| crystal | symmetry | theory | result |
|---|---|---|---|
| RhNiLa2O6 | C2/m, No. 12 | r2SCAN+U | 11 component of the elastic stiffness tensor in Voigt notation 250 GPa; 12 component of the elastic stiffness tensor in Voigt notation 118 GPa; 13 component of the elastic stiffness tensor in Voigt notation 150 GPa; 22 component of the elastic stiffness tensor in Voigt notation 273 GPa; 23 component of the elastic stiffness tensor in Voigt notation 126 GPa; 33 component of the elastic stiffness tensor in Voigt notation 255 GPa |
| CoRb2O3 | Cmce, No. 64 | r2SCAN+U | 11 component of the elastic stiffness tensor in Voigt notation 97.4 GPa; 12 component of the elastic stiffness tensor in Voigt notation 14.1 GPa; 13 component of the elastic stiffness tensor in Voigt notation 20.7 GPa; 22 component of the elastic stiffness tensor in Voigt notation 57.5 GPa; 23 component of the elastic stiffness tensor in Voigt notation 21.7 GPa; 33 component of the elastic stiffness tensor in Voigt notation 68.5 GPa |
| In2Pd2SrBa | P-3m1, No. 164 | r²SCAN | 11 component of the elastic stiffness tensor in Voigt notation 73.9 GPa; 12 component of the elastic stiffness tensor in Voigt notation 69.7 GPa; 13 component of the elastic stiffness tensor in Voigt notation 35.1 GPa; 33 component of the elastic stiffness tensor in Voigt notation 35.8 GPa; 44 component of the elastic stiffness tensor in Voigt notation 12.3 GPa; 14 component of the elastic stiffness tensor in Voigt notation 1.8 GPa |
| MnH2CPO6 | C2/m, No. 12 | r2SCAN+U | 11 component of the elastic stiffness tensor in Voigt notation 75.4 GPa; 12 component of the elastic stiffness tensor in Voigt notation 41.2 GPa; 13 component of the elastic stiffness tensor in Voigt notation 40.8 GPa; 22 component of the elastic stiffness tensor in Voigt notation 101 GPa; 23 component of the elastic stiffness tensor in Voigt notation 54.2 GPa; 33 component of the elastic stiffness tensor in Voigt notation 113 GPa |